Simulation summary

Crystal; System; Method; Remark; Energy of the final state relative to the neutral site alone and H2 in the gas [eV]
regular Zn-O bonding site near the all-amorphous interface of HfO₂ on InGa₃Zn₂O₈; 0.3 Å into the amorphous HfO2 from interface 1, total charge 0, reaction: Zn-O + H2 → Zn-H + H-O; RPBE; "one path at one site in one model; the bonds that change differ from those named; the end differs between HSE06 and r2SCAN; not checked against measurements"; 0.93
a regular Ga-O bond near the interface of amorphous Al2O3 on β-Ga2O3(-201); 1.8 Å into the β-Ga2O3 from interface 1, total charge 0, reaction: Ga-O + H2 → Ga-H + H-O; RPBE; "one path at one site in one model; an end point may not be fully relaxed; the products have a lower arrangement; not checked against measurements"; 3.66
an O vacancy near the interface of amorphous SiO2 on amorphous InGaZnO4; 6.3 Å into the amorphous InGaZnO4 from interface 2, total charge 0, reaction: the O vacancy + H2 → 2 H on its cations; HSE06 hybrid DFT; "one path at one site in one model; an end point may not be fully relaxed; the products have a lower arrangement; not checked against measurements"; 0.53
oxygen vacancy (V_O) close to the interface between amorphous Al₂O₃ and amorphous InGaZn₄O₇; 6.7 Å into the amorphous InGaZn4O7 from interface 2, total charge 0, reaction: the O vacancy + H2 → 2 H on its cations; r2SCAN+rVV10; "one path at one site in one model; the products have a lower arrangement; not checked against measurements"; 0.42
a regular Si-O bond near the interface of amorphous HfO2 on amorphous SiO2; 1.3 Å into the amorphous SiO2 from interface 1, total charge 0, reaction: Si-O + H2 → Si-H + H-O; HSE06 hybrid DFT; "one path at one site in one model; the products have a lower arrangement; not checked against measurements"; 3.05